Calculated properties

Crystal  Space group  System  Functional  Remark  Result
AgBTe2  C2/m  -  LDA  -  calculated bandgap energy 0.0 eV
AlAu2Pd2  I4/mmm  -  BEEF-vdW  -  average volume per atom 16 Å³/atom
C2CaO6Sr  R-3  -  SCAN+rVV10  -  direction-averaged hole mass mh (harmonic mean) 2.694 m_0
Ba2NbSnO6  Fm-3m  -  MACE-MPA-0 (machine-learned potential)  -  incompressibility 83 GPa
Ag4SeTe  P4mm  -  r2SCAN+D3(BJ)  -  average volume per atom 25 Å³/atom
Cr4Ru  I4/m  under biaxial strain of -1% in the (001) plane  PET-OMAD-S (machine-learned potential)  -  strain-induced change in total energy 3.120 meV per atom; mean in-plane stress (negative in compression) -4.298 GPa
AuLiMgTi  F-43m  -  PET-MAD-S 1.6 (machine-learned potential)  -  polycrystalline longitudinal sound velocity 4.424 km/s; speed of sound (shear waves, polycrystal) 2.389 km/s; elastic-constant Debye temperature TD 311.7 K
Mo3O12W  Cm  -  PBEsol  doubtful  direction-averaged hole mass mh (harmonic mean) 1.804 m_0
Cu4S6SiSn  Cm  -  HSE06  -  average volume per atom 19 Å³/atom
Au2Hf  I4/mmm  -  PBEsol  without LO-TO splitting  ω_max(Γ) 148 cm^-1
CuSnZr  P-6m2  at the lattice parameters of ZrCuGa  r²SCAN  -  ρλ product along [001] 25.38 10⁻¹⁶ Ω m²
Al3GeLa  I4mm  -  r²SCAN  -  ρ 4.691 g/cm³; average distance from each atom to its closest neighbor 2.727 Å; length of lattice vector a 4.280 Å; lattice parameter c 11.30 Å; Ge-site bond length averaged over the 5 nearest neighbours 2.648 Å